Simulation summary

CuCl(110), reaction Cu* + Cl* + NH3(g) → Cu vacancy + Cu(NH2)(g) + HCl(g) at a top Cu atom (originally bonded to 3 Cl), 1.60 nm² cell by ωB97M-V//r2SCAN+rVV10 (remark: r2SCAN+rVV10 missed its lab check on which materials etch; the whole slab distorted, so it may not be the real surface) → overall reaction energy, normalized per atom removed 4.58 eV
fluorinated α-Al$_2$O$_3$(0001) with 15.3 F/nm², reaction Al* + 3 F* + 2 SiH4(g) → Al vacancy + AlH2F(g) + 2 SiH3F(g) at a top Al atom (originally bonded to 3 O and 3 F), 1.37 nm² cell by r2SCAN+rVV10 (remark: this method missed its lab check on which materials etch) → overall reaction energy, normalized per atom removed 6.01 eV
α-AlF$_3$(01$\bar{1}$2) with an added AlF$_3$ monomer, reaction Al* + 3 F* + CH4(g) → AlF2(CH3)(g) + HF(g) at the added Al atom (originally bonded to 5 F), 1.92 nm² cell by ωB97M-V//r2SCAN+rVV10 (remark: r2SCAN+rVV10 missed its lab check on which materials etch) → overall reaction energy, normalized per atom removed 5.01 eV
(100) LiF, reaction Li* + F* + Sn(acac)2(g) → Li vacancy + Li(acac)(g) + SnF(acac)(g) at a top Li atom (originally bonded to 5 F), 1.18 nm² cell by HSE06-D3(BJ)//r2SCAN+rVV10 (remark: r2SCAN+rVV10 missed its lab check on which materials etch) → overall reaction energy, normalized per atom removed 3.23 eV
Ir(111) + adatom, reaction Ir* + 2 HCl(g) + CO(g) → IrCl2(CO)(g) + H2(g) at the added Ir atom (originally bonded to 3 Ir), 1.59 nm² cell by rev-vdW-DF2//r2SCAN+rVV10 (remark: not checked against measurements; its electronic state is in doubt) → overall reaction energy, normalized per atom removed -0.76 eV
fluorinated w-ZnO(10$\bar{1}$0) (11.9 F/nm²), reaction Zn* + 2 F* + 2 SiI4(g) → Zn vacancy + ZnI2(g) + 2 SiFI3(g) at a top Zn atom (originally bonded to 4 F and 1 O), 1.34 nm² cell by ωB97M-V//r2SCAN+rVV10 (remark: r2SCAN+rVV10 missed its lab check on which materials etch; the surface is metastable, as it has a lower form) → overall reaction energy, normalized per atom removed -0.35 eV
GaF$_3$ in the amorphous phase, reaction Ga* + 3 F* + 3 Hacac(g) → Ga vacancy + Ga(acac)3(g) + 3 HF(g) at a top Ga atom (originally bonded to 5 F), 1.39 nm² cell by r2SCAN+rVV10 (remark: this method missed its lab check on which materials etch; one site of one small amorphous model) → overall reaction energy, normalized per atom removed 1.82 eV
HfOF$_2$ in the amorphous phase, reaction Hf* + 4 F* + Al(CH3)3(g) → Hf vacancy + HfF3(CH3)(g) + AlF(CH3)2(g) at a top Hf atom (originally bonded to 6 F), 1.39 nm² cell by r2SCAN+rVV10 (remark: this method missed its lab check on which materials etch; one site of one small amorphous model) → overall reaction energy, normalized per atom removed 3.06 eV
bulk InF3 (R-3c), etch reaction InF3(s) + 3 C2H6(g) → In(C2H5)3(g) + 3 HF(g) by RPBE//r2SCAN+rVV10 (remark: only r2SCAN+rVV10 has a lab check's verdict) → overall reaction energy, normalized per atom removed 4.89 eV
SrF$_2$ (bulk) (Fm-3m), etch reaction SrF2(s) + C2H6(g) → SrF(C2H5)(g) + HF(g) by HSE06-D3(BJ)//r2SCAN+rVV10 (remark: only r2SCAN+rVV10 has a lab check's verdict) → overall reaction energy, normalized per atom removed 7.40 eV
(10$\bar{1}$4) MgCl$_2$, reaction Mg* + 2 Cl* + 2 CH3OH(g) → Mg vacancy + Mg(OCH3)2(g) + 2 HCl(g) at a top Mg atom (originally bonded to 5 Cl), 1.56 nm² cell by HSE06-D3(BJ)//r2SCAN+rVV10 (remark: r2SCAN+rVV10 missed its lab check on which materials etch) → overall reaction energy, normalized per atom removed 5.31 eV
HfF$_4$ (bulk) (C2/c), etch reaction HfF4(s) + 3 Hacac(g) → HfF(acac)3(g) + 3 HF(g) by rev-vdW-DF2//r2SCAN+rVV10 (remark: only r2SCAN+rVV10 has a lab check's verdict) → overall reaction energy, normalized per atom removed 1.99 eV
HfF$_4$ in the amorphous phase, reaction Hf* + 4 F* + 2 CH4(g) → Hf vacancy + HfF2(CH3)2(g) + 2 HF(g) at a top Hf atom (originally bonded to 6 F), 1.39 nm² cell by RPBE//r2SCAN+rVV10 (remark: r2SCAN+rVV10 missed its lab check on which materials etch; one site of one small amorphous model) → overall reaction energy, normalized per atom removed 5.26 eV
(111) CaF$_2$, reaction Ca* + 2 F* + 2 CH4(g) → Ca vacancy + Ca(CH3)2(g) + 2 HF(g) at a top Ca atom (originally bonded to 7 F), 1.52 nm² cell by HSE06-D3(BJ)//r2SCAN+rVV10 (remark: r2SCAN+rVV10 missed its lab check on which materials etch) → overall reaction energy, normalized per atom removed 11.80 eV
CdF2(111), reaction Cd* + 2 F* + 2 CH4(g) → Cd vacancy + Cd(CH3)2(g) + 2 HF(g) at a top Cd atom (originally bonded to 7 F), 1.50 nm² cell by RPBE//r2SCAN+rVV10 (remark: r2SCAN+rVV10 missed its lab check on which materials etch) → overall reaction energy, normalized per atom removed 3.86 eV
a-HfO$_2$ with 6.7 F/nm², reaction Hf* + 4 F* + 3 Al(CH3)3(g) → Hf vacancy + HfF(CH3)3(g) + 3 AlF(CH3)2(g) at a top Hf atom (originally bonded to 5 F and 1 O), 1.19 nm² cell by r2SCAN+rVV10 (remark: this method missed its lab check on which materials etch; one patch of a glass that a learned potential made; the surface is metastable, as it has a lower form) → overall reaction energy, normalized per atom removed 5.04 eV
(0001) LaF$_3$, reaction La* + 3 F* + 2 HNMe2(g) → La vacancy + LaF(NMe2)2(g) + 2 HF(g) at a top La atom (originally bonded to 9 F), 1.33 nm² cell by RPBE//r2SCAN+rVV10 (remark: r2SCAN+rVV10 missed its lab check on which materials etch) → overall reaction energy, normalized per atom removed 6.17 eV
NiCl$_2$(10$\bar{1}$4) with a single extra NiCl$_2$ formula unit, reaction Ni* + 2 Cl* + 2 Hacac(g) → Ni(acac)2(g) + 2 HCl(g) at the added Ni atom (originally bonded to 4 Cl), 1.44 nm² cell by HSE06-D3(BJ)//r2SCAN+rVV10 (remark: r2SCAN+rVV10 missed its lab check on which materials etch; another spin state is close in energy) → overall reaction energy, normalized per atom removed 1.17 eV
F-terminated β-Ga$_2$O$_3$(010) (11.6 F/nm²), reaction Ga* + 3 F* + 3 HBr(g) → Ga vacancy + GaBr3(g) + 3 HF(g) at a top Ga atom (originally bonded to 3 F and 2 O), 1.37 nm² cell by RPBE//r2SCAN+rVV10 (remark: r2SCAN+rVV10 missed its lab check on which materials etch; the surface is metastable, as it has a lower form) → overall reaction energy, normalized per atom removed 0.70 eV
ZnF$_2$ (bulk) (P42/mnm), etch reaction ZnF2(s) + 2 HCOOH(g) → Zn(HCOO)2(g) + 2 HF(g) by HSE06-D3(BJ)//r2SCAN+rVV10 (remark: only r2SCAN+rVV10 has a lab check's verdict) → overall reaction energy, normalized per atom removed 2.07 eV
(010) YF$_3$, reaction Y* + 3 F* + Hacac(g) → Y vacancy + YF2(acac)(g) + HF(g) at a top Y atom (originally bonded to 8 F), 1.66 nm² cell by ωB97M-V//r2SCAN+rVV10 (remark: r2SCAN+rVV10 missed its lab check on which materials etch) → overall reaction energy, normalized per atom removed 5.77 eV
β-ZrF$_4$(100) carrying one extra ZrF$_4$ formula unit, reaction Zr* + 4 F* + CH4(g) → ZrF3(CH3)(g) + HF(g) at the added Zr atom (originally bonded to 6 F), 1.54 nm² cell by RPBE//r2SCAN+rVV10 (remark: r2SCAN+rVV10 missed its lab check on which materials etch) → overall reaction energy, normalized per atom removed 2.11 eV
bare (100) facet of CaO, reaction Ca* + 2 Hacac(g) → Ca vacancy holding 2 H + Ca(acac)2(g) at a top Ca atom (originally bonded to 5 O), 1.37 nm² cell by rev-vdW-DF2//r2SCAN+rVV10 (remark: r2SCAN+rVV10 missed its lab check on which materials etch) → overall reaction energy, normalized per atom removed -0.45 eV
CoCl$_2$ (bulk) (R-3m), etch reaction CoCl2(s) + 2 Hhfac(g) → Co(hfac)2(g) + 2 HCl(g) by rev-vdW-DF2//r2SCAN+rVV10 (remark: only r2SCAN+rVV10 has a lab check's verdict; another spin state is close in energy) → overall reaction energy, normalized per atom removed 1.28 eV
AlOF in the amorphous phase, reaction Al* + 3 F* + 2 Al(CH3)3(g) → Al vacancy + 3 AlF(CH3)2(g) at a top Al atom (originally bonded to 4 F and 2 O), in a rebuilt form of the surface, 1.39 nm² cell by ωB97M-V//r2SCAN+rVV10 (remark: r2SCAN+rVV10 missed its lab check on which materials etch; one site of one small amorphous model) → overall reaction energy, normalized per atom removed 4.84 eV
Sc$_2$O$_3$ (bulk) (Ia-3), etch reaction 1/2 Sc2O3(s) + 3 Hacac(g) → Sc(acac)3(g) + 1.5 H2O(g) by HSE06-D3(BJ)//r2SCAN+rVV10 (remark: only r2SCAN+rVV10 has a lab check's verdict) → overall reaction energy, normalized per atom removed 0.06 eV
fluorinated monoclinic ZrO2(-111), with 18.0 F per nm², reaction Zr* + 4 F* + 3 HI(g) → Zr vacancy + ZrFI3(g) + 3 HF(g) at a top Zr atom (originally bonded to already come out onto the surface, 6.4 Å from its site, and has 6 F), in a rebuilt form of the surface, 1.33 nm² cell by HSE06-D3(BJ)//r2SCAN+rVV10 (remark: r2SCAN+rVV10 missed its lab check on which materials etch; the surface has many rebuilt forms, and lower ones may exist; the surface is metastable, as it has a lower form) → overall reaction energy, normalized per atom removed 3.08 eV
sixfold-coordinated site on ScF$_3$(100), reaction Sc* + 3 F* + 2 SiI4(g) → Sc vacancy + ScFI2(g) + 2 SiFI3(g) at a top Sc atom (originally bonded to 6 F), 1.62 nm² cell by RPBE//r2SCAN+rVV10 (remark: r2SCAN+rVV10 missed its lab check on which materials etch; includes a rearrangement of the surface; the vacancy's form may be peculiar to r2SCAN+rVV10) → overall reaction energy, normalized per atom removed 3.70 eV
fluorinated rutile SnO$_2$ (110) facet with 9.3 × 10¹⁴ F atoms/cm², reaction Sn* + 4 F* + 2 SiH4(g) → Sn vacancy + SnH2F2(g) + 2 SiH3F(g) at a top Sn atom (originally bonded to 5 O and 1 F), 1.29 nm² cell by HSE06-D3(BJ)//r2SCAN+rVV10 (remark: r2SCAN+rVV10 missed its lab check on which materials etch; sensitive to the slab's thickness) → overall reaction energy, normalized per atom removed 3.91 eV
fluorinated bixbyite In$_2$O$_3$(111) with 3.4 F/nm², reaction In* + 3 F* + 3 HNMe2(g) → In vacancy + In(NMe2)3(g) + 3 HF(g) at a top In atom (originally bonded to 3 O and 3 F), 1.78 nm² cell by ωB97M-V//r2SCAN+rVV10 (remark: r2SCAN+rVV10 missed its lab check on which materials etch) → overall reaction energy, normalized per atom removed 8.42 eV